Simulation summary

At the r2SCAN+rVV10 level, Re on the Al site in cubic Al4Sb3As in P-43m, #215 (alloy with ordered site occupancies) shows a closest rhenium–arsenic distance, charge state +2 of 2.45 Å, a Re off-site displacement, q = +2 of 0.09 Å, a closest rhenium–arsenic distance, charge state 0 of 2.44 Å, a Re off-site displacement, q = 0 of 0.05 Å, a closest rhenium–arsenic distance, charge state -1 of 2.45 Å and a Re off-site displacement, q = -1 of 0.18 Å.